Calculated properties

Within r²SCAN+SOC, ScPoI (Pmmn) is found to have a hole-band spin splitting of 0.00 meV, a VB spin-splitting coefficient α of 0.00 eV Å, a SOC-induced conduction-band spin splitting of 0.00 meV and a k-linear conduction-band spin-splitting coefficient of 0.00 eV Å. Sr<sub>6</sub>Al<sub>7</sub>O<sub>16</sub>F (I-42d, #122) was studied in r²SCAN+SOC, where its hole-band spin splitting equals 0.00 meV and its SOC-induced conduction-band spin splitting equals 0.00 meV. Within r²SCAN+SOC, KAg5S3 (P-62c) is found to have a hole-band spin splitting of 0.00 meV and a SOC-induced conduction-band spin splitting of 0.00 meV. Within r²SCAN+SOC, C3H8N2O6Zn (P212121) is found to have a hole-band spin splitting of 1 meV and a SOC-induced conduction-band spin splitting of 0.00 meV. Within r²SCAN+SOC, KSr2IrH8 (P-3m1) is found to have a hole-band spin splitting of 0.00 meV, a VB spin-splitting coefficient α of 0.00 eV Å, a SOC-induced conduction-band spin splitting of 0.00 meV and a k-linear conduction-band spin-splitting coefficient of 0.00 eV Å. RbLaCr<sub>2</sub>O<sub>8</sub> (P4/nnc, #126) was studied in r²SCAN+SOC, where its hole-band spin splitting equals 0.00 meV, its VB spin-splitting coefficient α equals 0.00 eV Å, its SOC-induced conduction-band spin splitting equals 0.00 meV and its k-linear conduction-band spin-splitting coefficient equals 0.00 eV Å. Ba<sub>4</sub>PCl<sub>5</sub> (Immm, #71) was studied in r²SCAN+SOC, where its hole-band spin splitting equals 0.00 meV, its VB spin-splitting coefficient α equals 0.00 eV Å, its SOC-induced conduction-band spin splitting equals 0.00 meV and its k-linear conduction-band spin-splitting coefficient equals 0.00 eV Å. Sr<sub>2</sub>ZnZrS<sub>5</sub> (Cmc2<sub>1</sub>, #36) was studied in r²SCAN+SOC, where its hole-band spin splitting equals 0.00 meV, its VB spin-splitting coefficient α equals 0.05 eV Å and its SOC-induced conduction-band spin splitting equals 0.00 meV. Within r²SCAN+SOC, ordered Cs<sub>0.5</sub>Rb<sub>0.5</sub>InCl<sub>2</sub> (P2/m, #10) is found to have a hole-band spin splitting of 0.00 meV, a VB spin-splitting coefficient α of 0.00 eV Å, a SOC-induced conduction-band spin splitting of 0.00 meV and a k-linear conduction-band spin-splitting coefficient of 0.00 eV Å. Within r²SCAN+SOC, FrLiTe (P4/nmm, #129) is found to have a hole-band spin splitting of 0.00 meV, a VB spin-splitting coefficient α of 0.00 eV Å, a SOC-induced conduction-band spin splitting of 0.00 meV and a k-linear conduction-band spin-splitting coefficient of 0.00 eV Å. SnSbS2Cl (P2_1/m, monoclinic) was studied in r²SCAN+SOC, where its hole-band spin splitting equals 0.00 meV, its VB spin-splitting coefficient α equals 0.00 eV Å, its SOC-induced conduction-band spin splitting equals 0.00 meV and its k-linear conduction-band spin-splitting coefficient equals 0.00 eV Å. Within r²SCAN+SOC, Na<sub>2</sub>ZnS<sub>2</sub> (P2<sub>1</sub>/c, #14) is found to have a hole-band spin splitting of 0.00 meV, a VB spin-splitting coefficient α of 0.00 eV Å, a SOC-induced conduction-band spin splitting of 0.00 meV and a k-linear conduction-band spin-splitting coefficient of 0.00 eV Å. Within r²SCAN+SOC, Ba<sub>3</sub>GaN<sub>3</sub> (P6<sub>3</sub>/m, #176) is found to have a hole-band spin splitting of 0.00 meV, a VB spin-splitting coefficient α of 0.00 eV Å, a SOC-induced conduction-band spin splitting of 0.00 meV and a k-linear conduction-band spin-splitting coefficient of 0.00 eV Å. Within r²SCAN+SOC, C12H15Cl3 (P-1) is found to have a hole-band spin splitting of 0.00 meV, a VB spin-splitting coefficient α of 0.00 eV Å, a SOC-induced conduction-band spin splitting of 0.00 meV and a k-linear conduction-band spin-splitting coefficient of 0.00 eV Å. Within r²SCAN+SOC, WOBr<sub>4</sub> (tungsten oxytetrabromide) (I4, #79) is found to have a hole-band spin splitting of 7 meV, a VB spin-splitting coefficient α of 0.11 eV Å, a SOC-induced conduction-band spin splitting of 15 meV and a k-linear conduction-band spin-splitting coefficient of 0.26 eV Å. Rb2ZnP2Se6 (P-1) was studied in r²SCAN+SOC, where its hole-band spin splitting equals 0.00 meV, its VB spin-splitting coefficient α equals 0.00 eV Å, its SOC-induced conduction-band spin splitting equals 0.00 meV and its k-linear conduction-band spin-splitting coefficient equals 0.00 eV Å.